Calculated properties

Task: estimate the DD-RSH-CAM result for CSe₂ (carbon diselenide) (P4₂/mnm, #136) (P = 3 GPa, starting from P41212).
Answer: theoretical band gap 2.46 eV

Q: What does LMBJ give for BiGaCl₆ (R-3, #148) (remark: doubtful)?
A: The hole mass (harmonic mean over directions) is 2.086 m_e.

Q: What does HSE06 give for CoO (F-43m) (spins tetrahedral)?
A: The net moment is 0.00 μB/atom.

Task: estimate the r²SCAN result for TiNb4 (C2/m).
Answer: elastic Debye temperature 273.3 K